{"compound": "GaN (gallium nitride)", "system": "Ge on the Ga site next to Cd on the Ga site, charge +1, spin 1/2, about C1 symmetry, nucleus: Ga with 4 N at 1.93 to 1.95 Å, 1.95 Å from the atom with the most spin, the higher in isotropic coupling's size of 2 such", "method": "r2SCAN on HSE06 geometries", "quadrupole coupling eQVzz/h of ⁶⁹Ga [MHz]": 10.8, "net spin on the atom (in its Voronoi cell) [electrons]": -0.005}
{"compound": "amorphous SiO2 with 4.1 F per nm²", "system": "etch step (*O)3SiF + CF4(g) → (*O)2SiF2 + *OCF3 (CF4 breaking the Si-O back bond), at the Si that starts bonded to F at 1.56, O at 1.61, O at 1.62 and O at 1.64 Å, whose 1.64 Å bond breaks, 1.45 nm² cell", "method": "r2SCAN+rVV10", "remark": "one patch of a glass that a learned potential made; one site of one small amorphous model; the surface is metastable, as it has a lower form", "change in the cell's outward dipole (at the transition state, from the surface before the step) [e Å]": -0.26, "change in the cell's outward dipole (with the products adsorbed, from the surface before the step) [e Å]": -0.06}
{"compound": "the gas-phase dissociative ionization e⁻ + ScCl3(NMe3) → ScCl3⁺ + NMe3 + 2 e⁻", "method": "B2GP-PLYP-D3(BJ)//ωB97X-D3(BJ)", "remark": "not checked against measurements", "thermochemical threshold energy at 0 K [eV]": 12.92}
{"compound": "the reaction MoBr4* → MoBr3* + Br* on Si-terminated Mo3Si(110) precovered with 7.4 Br per nm²", "system": "1.35 nm² cell", "method": "harmonic transition-state theory on optB88-vdW//rev-vdW-DF2", "remark": "the same calculation in rev-vdW-DF2 missed its lab check on clean surfaces' barriers; may be too fast, as any rise to the separated fragments isn't counted", "log10 of the forward rate constant in s⁻¹ (200 °C)": -16.5, "log10 of the forward rate constant in s⁻¹ (300 °C)": -11.9, "log10 of the forward rate constant in s⁻¹ (400 °C)": -8.6, "log10 of the reaction probability per collision from the gas (300 °C, if the layer doesn't block it)": -24.3}
{"compound": "a free-standing (100) film of 6 cation layers cut from cubic (Fm-3m) HfO2", "system": "with 2 H2O taken up on each face per 25 Å² cell", "method": "r2SCAN on r2SCAN+rVV10 geometries", "remark": "the same calculation in r2SCAN+rVV10 missed its lab check; the film left that phase as it relaxed, and what it became depends on the search; the bare film was held to its symmetry", "energy change from the bare film (per H2O taken up, negative if favorable) [eV]": -2.637}
{"compound": "c-indium oxide", "system": "In vacancy defect next to Ga on the In site, In sites with 6 O ligands, mean bond length 2.19 Å, and 6 O ligands, mean bond length 2.19 Å, net spin moment 0 μB when the charge is -1 and 1 μB when it is -2, metastable geometry at charge -1", "method": "r2SCAN meta-GGA", "remark": "one charge is never the lowest (negative U)", "mass-weighted displacement ΔQ between the charge states (-1/-2) [amu^½ Å]": 5.43, "largest displacement of an atom between the charge states (-1/-2) [Å]": 0.77}
{"compound": "uncovered monoclinic ZrO2 (-111)", "system": "ligand transfer O* + COF2 → O-COF* + F*, which hands F to a top Zr atom (originally bonded to 6 O), 1.33 nm² surface cell", "method": "r2SCAN+rVV10", "remark": "not checked against measurements; a higher saddle may lie on the way; a lower path may exist; the ligand ends on another atom; the saddle covers only a later part of the step; the saddle covers only part of the step", "reverse barrier [eV]": 1.24}
{"compound": "amorphous oxide of In and Ga in the atomic ratio 2:1", "system": "In atom (bonded to 6 O; 2.63 Å from the defect) at interstitial H (charge -1; as a hydroxyl; nearest metals In at 2.6 Å, In at 2.6 Å, In at 2.8 Å, In at 2.9 Å and In at 3.3 Å)", "method": "LAK on r2SCAN geometries", "remark": "such values missed their lab check, which had only other elements; a learned potential made the glass; metals trap two of the electrons, and in HSE06 such forms are almost never as stable as charge +1", "quadrupole coupling C_Q of ¹¹⁵In [MHz]": 232}
{"compound": "interstitial-type In defect near the boundary of non-crystalline Al2O3 on non-crystalline InGaZn4O7", "system": "4.5 Å into the amorphous Al2O3 from interface 2, bonded to 6 O at charge +3, bonded to 1 Al + 1 O at charge +1", "method": "HSE06 hybrid DFT", "remark": "one site in one model", "net spin moment (charge state +3) [μB]": 0.00, "length of the In atom's shortest bond, to O (charge state +3) [Å]": 2.099, "intrinsic atomic orbital (IAO) charge of the In atom (charge state +3) [e]": 1.34}
{"compound": "decomposition of ScI3* to ScI2* + I* over Al/Sc-terminated Al3Sc(111) in the presence of coadsorbed C2H5 (5.2 nm⁻²)", "system": "surface cell area 1.16 nm²", "method": "harmonic transition-state theory on optB88-vdW//rev-vdW-DF2", "remark": "the same calculation in rev-vdW-DF2 missed its lab check on clean surfaces' barriers; the layer rearranges into a higher form than its reference, and a lower one may exist; getting through the layer probably has a higher barrier; only an estimate, as no saddle converged; may be too fast, as any rise to the separated fragments isn't counted", "log10 of the forward rate constant in s⁻¹ (200 °C)": -1.0, "log10 of the forward rate constant in s⁻¹ (300 °C)": 1.3, "log10 of the forward rate constant in s⁻¹ (400 °C)": 2.9, "log10 of the reaction probability per collision from the gas (300 °C, if the layer doesn't block it)": -3.1}
{"compound": "atomic H on mixed-terminated (Al/Co) CoAl(110) precovered with 7.7 CH3 species per nm²", "system": "surface cell area 0.91 nm²", "method": "rev-vdW-DF2", "shortest bond from adsorbate H to surface Co [Å]": 1.67, "shortest bond from adsorbate H to surface Al [Å]": 1.86}
{"compound": "amorphous oxide with a metal composition of In:Ga:Zn = 1:2:1", "system": "O atom (bonded to 2 Ga and 2 Zn at 1.89 to 2.18 Å), pristine structure from quench run 8", "method": "HSE06 on r2SCAN geometries", "remark": "such values missed their lab check; a learned potential made the glass", "quadrupole coupling C_Q of ¹⁷O [MHz]": 2.95}
{"compound": "a 6-atom Ti cluster on bare CoSi2(111), ending in a Si-Co-Si trilayer", "system": "lowest form found, unreacted with the surface", "method": "r2SCAN+rVV10", "remark": "this method missed its lab check; a much lower form may have been missed; a larger cell may hold a lower, longer shape; rests on an intact structure that is metastable against reacting with the surface; the flat form may be barely stable, or a saddle; the heaped form may be barely stable, or a saddle; the flat form isn't level", "binding energy per atom against isolated adatoms (positive if bound) [eV]": -1.26, "energy to detach one atom as an isolated adatom [eV]": -1.02, "energy per atom relative to the bulk metal [eV]": -0.34, "binding energy per atom against free atoms (positive if bound) [eV]": 5.21, "energy to split into adsorbed clusters of 4 and 2 atoms [eV]": -1.36}
{"compound": "the transition state of the gas-phase silylation Sc(Me-amd)Cp2 + SiH4 → Sc(SiH3)Cp2 + HMe-amd", "system": "singlet path; HMe-amd: N,N'-dimethylacetamidine, Me-amd: N,N'-dimethylacetamidinate", "method": "ωB97X-D3(BJ)", "H-N distance (forming bond) [Å]": 1.37, "H-N Mayer bond order (forming bond)": 0.24}
{"compound": "β-ZrF4(100) with one added ZrF4 unit", "system": "reaction Zr* + 4 F* + 3 iPrOH(g) → ZrF(OiPr)3(g) + 3 HF(g) at the added Zr atom (originally bonded to 6 F), 1.54 nm² cell", "method": "ωB97M-V//r2SCAN+rVV10", "remark": "r2SCAN+rVV10 missed its lab check on which materials etch", "overall reaction energy per atom removed [eV]": 3.21}
{"compound": "bare (110) surface of rutile TiO2", "system": "recoil ejection of O from the surface, O knocked outward at 0° to the surface normal, no atom higher, 2 O-Ti bonds to the substrate, 1.15 nm² supercell at 0 K", "method": "r2SCAN+rVV10 on r2SCAN geometries", "remark": "not checked against measurements", "frozen-atom removal energy (to take neutral O far away with every atom frozen) [eV]": 8.27}